Task: estimate the HSE06 result for NiPS<sub>3</sub> in C2/m, monoclinic.
Answer: calculated monolayer energy gap 3.05 eV

Task: estimate the HSE06 result for Rh<sub>2</sub>SeSCl<sub>2</sub> in Cm, monoclinic.
Answer: calculated monolayer energy gap 2.42 eV

Task: estimate the HSE06 result for PaTiCl6 in C2/m.
Answer: calculated monolayer energy gap 2.32 eV

Task: estimate the HSE06 result for VSe<sub>2</sub> in P6<sub>3</sub>/mmc, hexagonal.
Answer: calculated monolayer energy gap 0.89 eV